* monoclinic Co1 Ni2 Pd1 (P2/m): PBEsol atomic volume 11.6 Å³ per atom
* orthorhombic Cd3 In1 (Immm), [100] axis strained uniaxially by +1.6%: PBEsol+D3(BJ) (remark: doubtful) average vF 12.55 10⁵ m/s, strain energy 2.076 meV per atom
* YSc2InN4 (I4/mmm): PBE calculated lowest direct band-gap energy E_dir 0.649 eV
* rhombohedral Al2 Nb1 O6 Sr1 (R32): PBEsol D(E) averaged from about 0.2 eV below to about 0.2 eV above EF 0.484 states/eV per atom
* SnMgO2 (P4mm): r²SCAN+D3(BJ) effective mass of electrons 0.50 m_0
* hexagonal S1 Zn1 (P63mc), initial symmetry P63mc, configuration 1: HSE06@PBE calculated lowest direct band-gap energy E_dir 3.411 eV [measured: S1 Zn1 (β, F-43m): band gap 3.54 eV (300 K)]
* tetragonal Ba1 Hf2 O6 Sr1 (P4/mmm), [110] axis strained uniaxially by -1%: GLLB-SC (remark: doubtful) harmonic mean of the directional hole effective masses 1.461 m_0
* tetragonal As1 Ba1 F1 Zn1 (P4/nmm): SCAN calculated Eg 0.48 eV
* orthorhombic Al2 B4 N5 Sb1 (Amm2): rev-vdW-DF2 theoretical density 3.175 g/cm3, mean nearest-neighbour (NN) spacing 1.603 Å, a 5.392 Å, unit-cell parameter b 2.620 Å, cell length c 21.40 Å, average distance from the Sb site to its first coordination shell 2.383 Å
* Co3NiSi8 (R-3m), -1% biaxial strain in the (0001) plane: LDA atomic volume 12.1 Å³ per atom
* rhombohedral Se2 Sn1 Zn1 (R-3m): r2SCAN formation energy from the elements -0.43 eV/atom
* cubic perovskite CsCaF3: PET-OMat-S (machine-learned potential) atomic volume 19.2 Å³ per atom